(10-10) C14 Laves phase CaCd<sub>2</sub> surface, film 10.3 angstroms in thickness
functional: r²SCAN
vacuum work function: 3.2 eV

(101) YGeS surface [P4/nmm, No. 129], film 17.2 angstroms in thickness
functional: DFT-LDA
vacuum work function: 4.4 eV

(110) Pt<sub>4</sub>Ni<sub>4</sub>Ga surface [I4/mmm, No. 139], film 11.1 angstroms in thickness
functional: GGA-PBEsol
vacuum work function: 5.4 eV

(100) V<sub>3</sub>Ru<sub>4</sub>Ni surface [I4/mmm, No. 139], film 8.4 angstroms in thickness
functional: BEEF-vdW
vacuum work function: 4.9 eV

(11-20) CoNi<sub>3</sub>Cu<sub>3</sub> surface [R3m, No. 160], film 4.9 angstroms in thickness
functional: r²SCAN
vacuum work function: 4.4 eV

MgYPdAg [F-43m], (110) surface, 21.6 Å film
functional: HSE
vacuum work function: 3.3 eV

(100) Ag<sub>3</sub>Cu surface [P4/nmm, No. 129], film 7.1 angstroms in thickness
functional: HSE
remark: doubtful
vacuum work function: 4.0 eV

(010) Sc<sub>6</sub>IrCo<sub>5</sub> surface [Cmmm, No. 65], film 13.1 angstroms in thickness
functional: BEEF-vdW
vacuum work function: 4.1 eV

(0001) Sc<sub>4</sub>IrNi<sub>2</sub> surface [R-3m, No. 166], film 21.5 angstroms in thickness
functional: DFT-LDA
vacuum work function: 2.8 eV

Pt<sub>7</sub>Ni<sub>2</sub>, (11-20)-cut slab, slab thickness ca. 7 Å, Miller indices {211} in the underlying cubic lattice, Ir substitution at the outermost Pt positions
functional: GGA-PBEsol
vacuum work function: 5.5 eV

(100) CaZnPtGe<sub>2</sub> surface [I-4m2, No. 119], film 6.2 angstroms in thickness
functional: r2SCAN+SOC
vacuum work function: 4.0 eV

(110) VMnFeGa surface [F-43m, No. 216], film 4.0 angstroms in thickness
functional: r2SCAN+rVV10
remark: doubtful
vacuum work function: 4.4 eV

YCuPb, (10-10)-cut slab, ~8 Å thick, outermost Cu replaced by Au
functional: r²SCAN
vacuum work function: 4.7 eV

(0001) Ti<sub>6</sub>Bi<sub>2</sub>N surface [P-3m1, No. 164], film 9.6 angstroms in thickness
functional: GGA-PBEsol
vacuum work function: 4.0 eV

(11-20) FeCo<sub>5</sub>Pd surface [R3m, No. 160], film 5.1 angstroms in thickness
functional: GGA-PBEsol
vacuum work function: 4.5 eV

CaIr2Zn4 [I4/mmm], (101) surface, 8.2 Å film
functional: DFT-LDA
vacuum work function: 4.2 eV

(100) Ta<sub>2</sub>PtPd<sub>4</sub> surface [C2/m, No. 12], film 8.9 angstroms in thickness
functional: GGA-PBEsol
vacuum work function: 4.6 eV

Sr<sub>6</sub>Pt<sub>2</sub>Pd, (10-10)-cut slab, ~13 Å thick, indexed on the ordered crystal's axes, outermost Pt replaced by Au
functional: HSE
vacuum work function: 2.7 eV

Ba3Sn2 [P43212], (100) surface, 6.5 Å film
functional: DFT-LDA
vacuum work function: 2.4 eV

(001) HfTaSi surface [I4/mmm, No. 139], film 14.5 angstroms in thickness
functional: TASK
vacuum work function: 2.6 eV

(101) RhPt<sub>4</sub>Al<sub>5</sub> surface [P4/m, No. 83], film 11.3 angstroms in thickness
functional: DFT-LDA
vacuum work function: 4.7 eV

VNi2Ge, (010) film, about 8 Å thick (on the ordered crystal's own axes)
functional: HSE
vacuum work function: 4.7 eV

(10-10) Cu<sub>5</sub>In surface [P-62m, No. 189], film 15.9 angstroms in thickness
functional: DFT-LDA
vacuum work function: 4.6 eV

(110) TiTa<sub>4</sub>W<sub>5</sub> surface [P4/mmm, No. 123], film 9.0 angstroms in thickness
functional: GGA-PBEsol
vacuum work function: 4.9 eV

MgSc3Zn, (010) film, about 10 Å thick ({001} on the underlying tetragonal axes)
functional: MVS
vacuum work function: 3.4 eV

(010) La<sub>5</sub>Sn<sub>2</sub>Ge surface [Pbam, No. 55], film 6.3 angstroms in thickness
functional: vdW-DF2
vacuum work function: 2.2 eV

(100) MgLaPdSi<sub>2</sub> surface [I-4m2, No. 119], film 10.4 angstroms in thickness
functional: r2SCAN+D3(BJ)-ATM+SOC
vacuum work function: 3.8 eV

Ti<sub>2</sub>NbCo, (110)-cut slab, around 8 Å in thickness, indices relative to the ordered structure's axes
functional: GGA-PBEsol
vacuum work function: 4.2 eV

(10-10) TiMn<sub>2</sub>O<sub>6</sub> surface [P-31m, No. 162], film 4.1 angstroms in thickness
functional: GGA-PBEsol
remark: not the ground state; doubtful
vacuum work function: 5.6 eV

(001) Ag<sub>2</sub>In surface [I4<sub>1</sub>/amd, No. 141], film 12.6 angstroms in thickness
functional: r²SCAN
vacuum work function: 4.2 eV

SrPd<sub>2</sub>InSn, (100)-cut slab, ~9 Å thick, indexed on the ordered crystal's axes, outermost Sn replaced by Pb
functional: GGA-PBEsol
vacuum work function: 3.7 eV

tetragonal Cs2IrCl4Br2(100) slab [I4/mmm], 7.4 Å thick film
functional: N12
vacuum work function: 5.8 eV